DFT (r2SCAN) gives BaHfSiO5 in C2/c an electron effective mass of 0.83 m_0.
DFT-PBEsol gives silver tetracyanoborate in P-43m, #215 ([111] axis strained uniaxially by +0.75%) a lowest optical phonon frequency at Γ (imaginary shown as negative) of 54.90 cm⁻¹, a relative permittivity ε<sub>r</sub> (electronic contribution, averaged over directions) of 2.629, a long-wavelength index of refraction (isotropic average) of 1.621 and a double refraction (n<sub>e</sub> − n<sub>o</sub>) of 0.006.
PET-OMat-S (machine-learned potential) predicts that Rb<sub>2</sub>Au<sub>6</sub>SiGe in R3m, #160 has a G<sub>VRH</sub> of 11.54 GPa, a polycrystalline Young's modulus (Hill) of 32.35 GPa, an elastic constant C<sub>11</sub> of 97.81 GPa, an elastic constant C<sub>12</sub> of 60.50 GPa, an elastic constant C<sub>13</sub> of 37.79 GPa and an elastic constant C<sub>33</sub> of 57.52 GPa.
hybrid DFT (HSE06) predicts that Rh<sub>3</sub>Cd<sub>2</sub>Sb in P-3m1, #164 has a ΔE<sub>f</sub> of -0.5 eV/atom.
DFT-PBEsol gives HfZr<sub>3</sub>C in Pm-3m, #221 a V/N of 19 Å3/atom.
revTPSS predicts that Re<sub>2</sub>CoSn<sub>3</sub> in Cmmm, #65 has a density of states N(E) averaged over approximately E<sub>F</sub> ± 0.4 eV of 0.922 states/eV per atom.
hybrid DFT (HSE06) predicts that SrCaMgS<sub>3</sub> in C2/c, #15 has a density of 3.018 g/cc, a nearest-neighbor distance averaged over all atoms of 2.724 Å, an a-axis length of 6.982 Å, a length of lattice vector b of 11.98 Å, a lattice parameter c of 6.972 Å and a lattice parameter β (conventional cell) of 110.5 degrees.
hybrid DFT (HSE06) predicts that HCdOF in Pnma, #62 has a ΔE<sub>f</sub> of -1.6 eV/atom.